DFT results

- SrAg₂Se₂ (space group P-3m1): r²SCAN with spin–orbit coupling (remark: The undoped crystal's own electrons and holes change the coefficient by 10 μV/K or more up to 10¹⁸ per cm³ at 900 K, and the second set's often at heavier doping and lower temperature too. Those values hang on the gap, and on giving electrons and holes the same relaxation time. r2SCAN usually makes a gap too narrow. HSE06 gives these bands a gap of 1.39 eV) Seebeck tensor component S_aa at 600 K without doping -604 μV/K, Seebeck tensor component S_aa at 900 K without doping -401 μV/K, S_c (undoped, 600 K) -566 μV/K, S_c (undoped, 900 K) -364 μV/K
- AuInO₂ (space group R-3m): HSE06 with spin–orbit coupling thermopower S (undoped, T = 600 K) -142 μV/K, thermopower S (undoped, T = 900 K) -109 μV/K